{"formula": "rock salt YTe", "sg": "#225", "xc": "PET-MAD-S 1.6 (machine-learned potential)", "modulus of rigidity (Hill average) [GPa]": 16.85, "Young's modulus (Voigt–Reuss–Hill average) [GPa]": 46.30, "C11 [GPa]": 147.7, "C12 [GPa]": 17.99, "C44 [GPa]": 3.51, "Poisson's ratio ν_H in the Hill approximation": 0.374}
{"formula": "IrAsTe", "case": "slab model of the (010) surface, thickness ≈ 12 Å", "xc": "optB88-vdW", "calculated direct band gap [eV]": 0.732}
{"formula": "AlIn₃As₂Sb₂", "sg": "#1", "case": "neutral antimony vacancy (V_{Sb}) (next to 1 Al and 3 In), periodic cell with 32 atoms", "xc": "r2SCAN0", "remark": "doubtful", "calculated widest band gap in the vicinity of the Fermi level [eV]": 1.233, "calculated E_gap (HOMO-LUMO) [eV]": 1.233}
{"formula": "Ta8Nb5", "sg": "P-1", "case": "neutral Ta-on-Nb antisite (site 3 of 3), 26-atom cell, Ta-rich", "xc": "PBEsol", "formation enthalpy [eV]": 0.02}
{"formula": "Cs3Al2GaBi3H3", "sg": "R3", "xc": "SevenNet-l3i5 (machine-learned potential)", "bulk modulus B [GPa]": 12}
{"formula": "Ta₂TiHfGe₂", "sg": "#107", "xc": "PBEsol", "remark": "without LO-TO splitting", "highest phonon wavenumber at q = 0 (without LO–TO splitting) [cm⁻¹]": 254}
{"formula": "CaMgGe", "sg": "P4/nmm", "xc": "PBEsol", "mean atomic volume [Å^3/atom]": 23.2}
{"formula": "Hf2PdAl3", "sg": "P63/mmc", "case": "Sn substituting for Al, 1 in 18", "xc": "HISS", "N(E) within ~0.4 eV of E_F [states/eV per atom]": 0.553}
{"formula": "Ru₆ZrHf₅", "sg": "#65", "case": "(010) face, t_film = 20.5 Å", "xc": "r2SCAN", "electron work function [eV]": 4.34}
{"formula": "In₄PdY₅", "sg": "#123", "case": "(110) face, t_film = 7.4 Å", "xc": "HISS", "N(E) within ~0.2 eV of E_F [states/eV per atom]": 0.584}
{"formula": "MAX-phase GaV₂C", "xc": "rev-vdW-DF2", "remark": "doubtful: it includes the strain energy of another functional's geometry", "formation energy [eV/atom]": -0.56}
{"formula": "NiFr₂O₂", "sg": "#139", "case": "nitrogen replacing oxygen (N_{O}), 1 out of 10", "xc": "PBEsol", "total magnetization of the cell [μB]": 9, "largest local magnetic moment (spin contribution) [μB]": 1.195}
{"formula": "LiCsI₂", "sg": "#129", "xc": "PBEsol+SOC", "C13 [GPa]": 3.51, "C33 [GPa]": 24.48, "C44 [GPa]": 2.81, "Poisson's ratio ν_H in the Hill approximation": 0.367}
{"formula": "MnCoCaGe₂", "sg": "#119", "case": "(100) face, t_film = 7.9 Å", "xc": "HSEsol", "N(E) within ~0.2 eV of E_F [states/eV per atom]": 0.230, "spin polarization around the Fermi energy [%]": 63.21, "largest local magnetic moment (spin contribution) [μB]": 3.889}
{"formula": "B19 IrW", "case": "(110) face, t_film = 10.5 Å", "xc": "HSE06", "remark": "doubtful: it includes the strain energy of another functional's geometry", "surface formation energy [J m-2]": 3.65}
{"formula": "FeRu₃La₂", "sg": "#166", "xc": "HSE06", "N(E) within ~0.4 eV of E_F [states/eV per atom]": 0.580, "spin polarization around the Fermi energy [%]": -25.40, "largest local magnetic moment (spin contribution) [μB]": 3.320}
{"formula": "PtLa₂As", "sg": "#63", "case": "(110) face, t_film = 8.1 Å", "xc": "MGGAC", "N(E) within ~0.2 eV of E_F [states/eV per atom]": 0.672}
{"formula": "La₅Mg₆Sr", "sg": "#71", "case": "(100) face, t_film = 8.3 Å", "xc": "vdW-DF3-opt1", "remark": "doubtful: it includes the strain energy of another functional's geometry", "surface formation energy [J m-2]": 0.83}
{"formula": "HgCd₄SSe₄", "sg": "#44", "case": "(100) face, t_film = 6.4 Å", "xc": "HSE06", "surface formation energy [J m-2]": 0.32}
{"formula": "HfSi₂C₃", "sg": "#44", "xc": "r2SCAN+D3(BJ)", "calculated direct band gap [eV]": 0.722}
{"formula": "Zn₃CdS₂Te₂", "sg": "#6", "xc": "r2SCAN", "unit cell dimension a [angstrom]": 7.180, "cell length b [angstrom]": 4.157, "lattice constant c [angstrom]": 7.225}
{"formula": "InAl₃Pt₄Ta₄", "sg": "#215", "xc": "r2SCAN", "transverse acoustic velocity v_T in polycrystalline form [km/s]": 2.603, "Debye temperature derived from elastic moduli [K]": 325.9}
{"formula": "AlCuCa", "sg": "#62", "case": "(100) face, t_film = 3.5 Å", "xc": "HSE06", "remark": "doubtful", "N(E) within ~0.2 eV of E_F [states/eV per atom]": 0.433}
{"formula": "Ga4SeS3", "sg": "C2/m", "case": "sheet, 2 layers", "xc": "rVV10", "ionization energy [eV]": 5.88}
{"formula": "SnAgCsCl₆", "sg": "#149", "xc": "PBEsol", "mean atomic volume [Å^3/atom]": 33.4}
{"formula": "vacancy-ordered double perovskite Cs₂TeCl₆", "xc": "MS2", "formation energy [eV/atom]": -1.42}
{"formula": "ZrHfSbAs", "sg": "#164", "case": "neutral arsenic vacancy (V_{As}) (next to 6 Hf), 32-atom supercell, referenced to the pure elements", "xc": "optB88-vdW", "remark": "doubtful: it includes the strain energy of another functional's geometry", "formation enthalpy [eV]": 4.18}
{"formula": "Nb₃Br₈", "case": "ultrathin sheet", "xc": "PBEsol", "N(E) within ~0.4 eV of E_F [states/eV per atom]": 0.258}
{"formula": "Zr₃CAs", "sg": "#63", "case": "(110) face, t_film = 6.6 Å", "xc": "HSE06", "electron work function [eV]": 3.29}
{"formula": "Ru₃Ta", "sg": "#221", "xc": "GAM", "N(E) within ~0.4 eV of E_F [states/eV per atom]": 1.202}
{"formula": "Fe₆CaGe₆", "sg": "#191", "case": "ruthenium replacing iron (Ru_{Fe}), 1 out of 18", "xc": "PBEsol", "remark": "doubtful", "N(E) within ~0.4 eV of E_F [states/eV per atom]": 0.706, "spin polarization around the Fermi energy [%]": -1.77, "total magnetization of the cell [μB]": 0.877, "largest local magnetic moment (spin contribution) [μB]": 1.753}
{"formula": "WGeSi", "sg": "I4mm", "case": "neutral O interstitial, 36-atom cell", "xc": "PBEsol", "remark": "doubtful: it relaxed to a cell whose proportions differ from the given one's by over 8%", "N(E) within ~0.4 eV of E_F [states/eV per atom]": 0.225}